Simulation summary

According to r²SCAN, CuScSiO<sub>4</sub> (No. 24) (at 3 gigapascals) has a unit cell dimension a of 7.653 Å, a lattice parameter b of 6.741 Å, a lattice parameter c of 6.087 Å, a density ρ of 4.243 g cm⁻³, an average nearest-neighbor distance of 1.741 Å and an average of the 4 shortest interatomic distances from the Sc site of 2.052 Å.